Calculated properties

r2SCAN gives an O atom (bonded to 1 In and 3 Zn at 1.96 to 2.47 Å) in amorphous oxide of In and Zn in the atomic ratio 1:3 (undefected host, quenched structure no. 5) (remark: such values missed their lab check; a learned potential made the glass) an oxygen-17 quadrupolar coupling C_Q of -2.30 MHz and a ηQ of 0.77.
r2SCAN predicts that Sb migration by the interstitial mechanism in NbSi2 (P6222) has a Bader atomic charge of antimony in the transition-state configuration of -0.42 e, a Sb magnetic moment at the saddle point of 0 μB, a V_rel (saddle point) of 29.2 Å^3, a shortest Sb-Si interatomic distance at the saddle point of 2.51 Å and a shortest Sb-Nb interatomic distance at the saddle point of 2.60 Å.
r2SCAN+rVV10 gives the reaction O-ZnEt* + H2O → O-Zn(OH)* + C2H6 (co-reactant's ligand exchange; following O-H* + ZnEt2 → O-ZnEt* + C2H6; the grafted Zn is bonded to one O and one OH of the surface) on hydroxylated m-HfO2(-111) with 2.3 terminal and 2.3 bridging OH groups per nm² (1.31 nm² supercell) a zero-point vibrational energy (ZPVE) correction to the barrier height, measured from the adsorbed state of -0.12 eV, a change in the transition-state energy on including ZPE, versus separated reactants of -0.01 eV, a zero-point vibrational energy (ZPVE) correction to the adsorption energy of the reactant before it reacts of 0.12 eV and a zero-point energy correction to the reaction energy from the separated reactants to the separated products of 0.10 eV.
r2SCAN predicts that a Ga atom (bonded to 5 O at 1.87 to 2.05 Å) in amorphous oxide of Ga and Zn in the atomic ratio 5:1 (undefected host, quenched structure no. 3) (remark: such values missed their lab check; a learned potential made the glass) has a gallium-71 quadrupolar coupling C_Q of 22.5 MHz and a ηQ of 0.82.
r2SCAN+rVV10 predicts that an O atom (in CO; bonded to C) of the adsorbed product of the step CoCp(CO)2 → Co(C5H5)(CO)* + CO* on pristine Al(111) (adsorbate coverage of 0.91 per nm²) (remark: the product may have lower forms) has a bond distance R(O–C) of 1.15 Å and a vertical distance above the highest heavy atom of the adsorbate-free surface of 3.2 Å.
HSE06 on r2SCAN geometries gives SiGe (F-43m) with Se on 3.12% of the Ge sites (7.3×10²⁰ cm⁻³) (ordered alloy, periodic array of neutral dopants, at the undoped r2SCAN lattice, no spin-orbit coupling) (remark: not checked against measurements; its carriers are neither clearly free nor bound; the conduction band edge is ill-defined) a ΔE of the lowest split CBM level (doped minus undoped) of -0.339 eV, a spectral weight of the lowest level formed by splitting of the conduction band edge Ec of 45 %, a doping-induced shift of the second-lowest level of the split conduction band edge of 0.015 eV, a spectral weight of the second-lowest sublevel of the split CBM of 24 %, a shift of the third-lowest component of the split CBM relative to the undoped CBM of 0.248 eV and a share of spectral weight in the third-lowest sublevel of the split CBM of 29 %.
r2SCAN gives a dangling bond on a Si atom bonded to three N, with S added, near the interface of SiO2 on Si3N4 (z = 6.8 Å into amorphous Si3N4, with z = 0 at interface 1) (remark: one site in one model; the site was built around H, so may be tight; a lower structure may be missing; the passivant also bonds to other atoms; not checked against measurements) an Eb(S) at constant q = +1 (vs. free S atom, Eb > 0 means bound) of 2.34 eV, an Eb(S) at constant q = -1 (vs. free S atom, Eb > 0 means bound) of 4.79 eV, a detachment energy of sulfur as a free atom when the Fermi level lies at the valence band edge of amorphous Si3N4 of 2.34 eV, a binding energy of S relative to a free S atom (positive if bound), Fermi level at midgap of amorphous Si3N4 of 2.73 eV and a binding energy of S relative to a free S atom (positive if bound), Fermi level at the CBM of amorphous Si3N4 of 7.17 eV.
PBE0-D3(BJ)//ωB97X-D3(BJ) predicts that the reactant complex of the gas-phase abstraction Rh(MeCp)(chd) + F → Rh(cyclo[CH2CHCHCHCHCH])(MeCp) + HF (doublet; chd: 1,3-cyclohexadiene) (remark: not checked against measurements) has a ΔH_298 with respect to the isolated reactants of -229.8 kJ/mol.
r2SCAN gives beryllium in place of an titanium atom in amorphous Ti35Al15N50 (avg. over sites) (remark: a learned potential made the glass) an atomic magnetic moment of Be of 0 μB and a separation of the beryllium atom from its closest neighbor of 1.69 Å.
r2SCAN+rVV10 predicts that HfO2:La (Pca2₁, 6.25% cation-site substitution, 1.56% of O sites vacant for charge balance) ((111) film, -3% biaxial strain, one Hf30La2O63 SQS) has a mean atomic charge of La from Bader analysis of 2.13 e and a mean atomic charge of Hf from Bader analysis of 2.71 e.
r2SCAN + T-matrix gives interstitial Ti in 4H-SiC (P63mc) (4H polytype, charge +2, 2 unpaired electrons) (remark: not checked against measurements; the defect's scattering is probably a little low; a charged defect's resonance can depend on the cell's size; leaves out scattering by the defect's spin or reorientation) a lowest resonance frequency of phonon scattering from scattering phase shifts, sharp and broad resonances alike of 6.3 THz.
r2SCAN with a full core hole gives an O atom (neighbours Ga at 1.87 Å (which has 4 O), Ga at 1.89 Å (4 O), Ga at 1.91 Å (3 O); 2.98 Å from the defect) at an O vacancy (charge 0; the missing O was bonded to 1 Ga and 2 Zn; nearest metals Ga at 1.4 Å, Zn at 1.5 Å, Zn at 1.8 Å, Ga at 3.3 Å and Ga at 3.4 Å) in amorphous oxide of Ga and Zn in the atomic ratio 1:1 (broadening of 1 eV, energy axis shifted so the ZnO peak matches experiment) (remark: not checked against measurements; a learned potential made the glass) an absorption cross-section at the only O K-edge peak of 1.40 Mb.
PBEsol on HSE06 geometries predicts that the La_Al–La_Al complex in α-Al2O3 (charge -1, spin 1/2, about C1 symmetry, nucleus: Al with 6 O at 1.80 to 2.06 Å, 3.39 Å from the atom with the most spin) (remark: the isotropic part lacks core polarization) has a ²⁷Al Fermi contact coupling A_iso of 56.2 MHz and a ²⁷Al dipolar hyperfine coupling b (A∥ = a_iso + 2b) of 0.76 MHz.
PBEsol on rescaled r2SCAN geometries predicts that an unsupported 0.87-nm-thick nanosheet with (111) faces, made of TiSi2 (Fddd, orthorhombic) (cell setting a shortest and c longest, 14 layers thick, Si termination top and bottom with the cut 0.28 Å above the next Si layer, ordered adsorbed F at 4.4 nm⁻² on the top side only, 300 K, current flowing along [10-1]) (remark: not checked against measurements) has a width-normalised Sharvin conductance GSh/W of 3.86 G₀/nm, a G_ballistic/A of 0.346 ×10¹⁵ S/m², a (G_bal/A)/(G_bal/A)_bulk of 0.591 and an electrical conductivity normalized to the bulk value for the same constant relaxation time of 0.356.
ωB97X-D3(BJ) predicts that the gas-phase reaction Al(CH3CH(CH3)O)(CH3)2 + Si(OH)3(Si(OH)3) → Al(CH3CH(CH3)O)(Si(OH)3)(CH3) + Si(OH)3(CH3) (second reactant: a molecular model of an oxygen vacancy, which is an Si-Si bond; surface modeled: silica) has an Al–C interatomic distance for the bond that reacts in the first reactant of 1.95 Å, a Mayer bond index for the Al-C bond that reacts in the first reactant of 1.08, a Hirshfeld partial charge on the Al atom of the first reactant of 0.61 e, a bond length r(Si–Si) for the reacting bond of reactant 2 of 2.32 Å, an order of the reacting silicon-silicon bond in the second reactant from Mayer analysis of 0.88 and a Hirshfeld partial charge on Si at the reaction site of the second reactant of 0.42 e.
r2SCAN with a full core hole gives an O atom (neighbours Zn at 1.83 Å (which has 4 O), Zn at 1.87 Å (4 O), In at 2.08 Å (5 O)) in amorphous 2:1:3 indium-gallium-zinc oxide (defect-free, melt-quenched sample 7, broadened by 1 eV, energy scale aligned to the experimental peak of ZnO) (remark: not checked against measurements; a learned potential made the glass) a X-ray absorption cross-section σ at O K-edge peak 1 of 4 of 0.84 Mb, an absolute height of the 2nd of 4 peaks in the oxygen K-edge absorption spectrum of 0.86 Mb, an O K-edge XANES intensity at the top of peak 3 of 4 (as a cross section) of 0.59 Mb and an O K-edge absorption cross section at the 4th of 4 peaks of 0.47 Mb.
r2SCAN with half a core hole predicts that an O atom (neighbours Zn at 1.94 Å (which has 4 O), Zn at 1.99 Å (4 O), Zn at 2.10 Å (5 O), In at 2.15 Å (6 O); 3.1 Å from the defect) at an O vacancy (charge +2; the missing O was bonded to 4 Zn; nearest metals Zn at 2.2 Å, Zn at 2.2 Å, Zn at 2.3 Å, Zn at 2.6 Å and In at 2.9 Å) in amorphous oxide of In and Zn in the atomic ratio 1:5 (broadening of 1 eV, energy axis shifted so the ZnO peak matches experiment) (remark: such values missed their lab check; a learned potential made the glass) has an oxygen K-edge XAS onset (0.25 Mb cross-section threshold) of 531.58 eV, an O K-edge XAS centroid (528–548 eV) of 538.71 eV, a X-ray absorption peak energy Ep (O K edge, 1st of 2 peaks) of 536.1 eV and an O K-edge NEXAFS peak energy (2nd peak out of 2) of 539.4 eV.
transition-state theory on HSE06//r2SCAN+rVV10 with r2SCAN+rVV10's prefactor gives a single Ga adatom on Si(111), with one F on each top Si atom (remark: the same calculation in r2SCAN+rVV10 missed its lab check on barriers; the program warned about an electronic state; an idealized termination; only a scale, as the barrier is under 3 kT) a rate constant k_hop(100 °C) per path, easiest direction of 8.9e+10 s⁻¹, a rate constant k_hop(250 °C) per path, easiest direction of 2e+11 s⁻¹ and a rate constant k_hop(400 °C) per path, easiest direction of 3e+11 s⁻¹.
LDA predicts that polar orthorhombic (Pca21) ZrO2 with Sc on 3.12% of the cation sites and V on 3.12% of the cation sites (stress-free, one quasi-random Zr30ScVO64 cell, uniform polarization reversal with oxygen crossing the cation planes, through Pbcm) (remark: the same calculation in r2SCAN+rVV10 missed its lab check; real films switch at far lower fields) has an intrinsic switching field from the maximum slope of the energy path, forward of 13.3 MV/cm and an intrinsic Ec from the steepest slope of the path (backward) of 13.4 MV/cm.
LDA on r2SCAN+rVV10 geometries gives a short-circuited capacitor of tetragonal P4mm PbTiO3 (001) between a SrO-terminated SrRuO3(001) bottom electrode and an Au(001) top electrode (17 cation planes with TiO2 terminal layers, cubic perovskite SrRuO3 plus fcc Au taking the film's in-plane lattice constant, abrupt single-domain, negative polarization bound charge at the top interface) (remark: not checked against measurements; the top electrode is strained by up to 5.7%; sensitive to the k-mesh; carriers spilled into the film in r2SCAN+rVV10, so barriers and fields reflect a pinned band edge, not the interface) an Ez in the film (+z along the out-of-plane polarization) of -3.3 MV/cm.
rev-vdW-DF2 predicts that the Ti5Si3(0001) slab with one S atom substituted at the Ti site 0.2 Å below its Si/Ti-terminated surface (optimized geometry has S off its nominal site) (remark: this method missed its lab check on pure metals) has a substitution energy of S for Ti (S referenced to gas-phase H2S minus H2, Ti to solid Ti) of -1.22 eV and an E_segr from a like site at 5.1 Å depth to this site (negative if exothermic) of -1.35 eV.
HSE06 on r2SCAN geometries predicts that a Zn atom (bonded to 4 O; 2.20 Å from the defect) at an O vacancy (charge +2; the missing O was bonded to 2 In and 2 Zn; nearest metals Zn at 2.2 Å, In at 2.2 Å, Zn at 2.6 Å, In at 2.6 Å and Ga at 3.3 Å) in amorphous 5:1:6 indium-gallium-zinc oxide (remark: such values missed their lab check; a learned potential made the glass) has an electric quadrupole interaction constant C_Q(⁶⁷Zn) of -26.8 MHz.
PBEsol on HSE06 geometries gives vanadium (V, which isn't a vacancy) on Ga's site in zinc-blende GaAs (F-43m) (charge -1, spin 3/2, about C3v symmetry, nucleus: Ga with 4 As at 2.44 to 2.47 Å, 3.98 Å from the atom with the most spin, mean of 6 alike) a ∫(ρ↑ − ρ↓) dV over the atom's Voronoi cell of 0.012 electrons.
HSE06 on r2SCAN geometries predicts that an In atom (with a share of the trapped electrons; neighbours O at 2.11, 2.14, 2.19 and 2.27 Å; nearest metal In at 2.87 Å; 4.05 Å from the defect) at interstitial H (charge -1; as a hydroxyl; nearest metals Zn at 2.5 Å, Zn at 2.6 Å, In at 2.7 Å, In at 2.7 Å and In at 2.8 Å) in amorphous oxide of In and Zn in the atomic ratio 5:1 (remark: such values missed their lab check, which had only other elements; a learned potential made the glass; it may ionize in a larger cell; metals trap two of the electrons, and in HSE06 such forms are almost never as stable as charge +1) has a ¹¹⁵In C_Q of 211 MHz and a ηQ of 0.35.
r2SCAN+rVV10 gives the reaction Si-N + HBr → Si-Br + H-N of one molecule with one Si-N bond in Hf2Si2O5N2 (amorphous) (single bond of length 1.69 Å chosen for a low saddle-point energy, nearest neighbours 3 O and 1 N for the attacked Si, 1 Si and 3 Hf for the leaving N, angles to the bond at the latter 95°, 97° and 138°) (remark: a learned potential made the glass; the molecule splits at another bond first; the attacked bond doesn't fully break) a reaction-energy zero-point correction ΔZPE (free gas and pristine glass as reference) of 0.13 eV.
r2SCAN gives a Ga atom (with a share of the trapped electrons; neighbours O at 1.87, 1.92 and 1.93 Å; nearest metal Ga at 2.50 Å; 1.6 Å from the defect) at an O vacancy with one H 2.2 Å away (charge -1; as H on metal; the missing O was bonded to 3 Ga; the metals nearest to the vacant site are Ga at 1.6 Å, Ga at 1.6 Å, Ga at 2.5 Å, Ga at 3.2 Å and Ga at 3.3 Å) in amorphous In-Ga-Zn oxide (In:Ga:Zn = 1:3:2) (remark: a learned potential made the glass; metals trap two of the electrons, and in HSE06 such forms are almost never as stable as charge +1) an additional s electron count in the atom's sphere compared with its defect-free value of 0.11.
r2SCAN gives a Fe_C center in TiC (Fm-3m, cubic) (element-rich limits at μi = μi(pure element) or where a vacancy formation energy reaches zero, other compounds neglected) (remark: not checked against measurements) a solution energy of Fe under Ti-rich conditions, relative to bulk Fe of 4.28 eV and a solution energy of Fe under C-rich conditions, relative to bulk Fe of 5.08 eV.
r2SCAN on HSE06 geometries gives the In_Ga–Mn_Ga complex in GaN (charge -1, spin 5/2, about Cs symmetry, nucleus: Ga with 4 N at 1.89 to 1.96 Å, 3.24 Å from the atom with the most spin, mean of 2 alike) a CQ(⁶⁹Ga) of -13.0 MHz and a ∫(ρ↑ − ρ↓) dV over the atom's Voronoi cell of 0.011 electrons.
r2SCAN with HSE06 band edges + a polaron self-interaction correction predicts that Sr on Ga's site in GaAl7N8 (Cm) (an ordered alloy, in the growth that favours it most, with chemical potentials relative to the elements of -1.28 eV for Sr and -0.27 eV for Ga) (remark: not converged with the cell's size; not checked against measurements) has a formation energy at the VBM for charge state 0 of 5.11 eV.
PBEsol on rescaled r2SCAN geometries gives the Ti_Nb-O_i pair in Nb (Im-3m, cubic) (108-site supercell, pair separation 3.69 Å, 2 common host neighbors, O coordinated by 6 Nb) (remark: not checked against measurements) a pair binding energy (positive when binding is favorable) of 0.008 eV.
r2SCAN gives a Ga atom (bonded to 6 O; 3.42 Å from the defect) at interstitial H (charge -1; as a hydroxyl; nearest metals In at 2.6 Å, In at 2.6 Å, Ga at 2.7 Å, In at 2.7 Å and Ga at 3.0 Å) in amorphous 3:2:1 indium-gallium-zinc oxide (remark: such values missed their lab check; a learned potential made the glass; it may ionize in a larger cell; metals trap two of the electrons, and in HSE06 such forms are almost never as stable as charge +1) a gallium-71 quadrupolar coupling C_Q of -15.5 MHz and a ηQ of 0.46.
RPBE//rev-vdW-DF2 predicts that the reaction CH3OH* → CH3* + OH* on Mo(110) precovered with 2.3 (Cp) per nm² (supercell area of 1.75 nm²) (remark: the clean surface's cell may differ in width) has a transition-state energy relative to that on the clean surface, both referenced to the gas phase of 0.09 eV.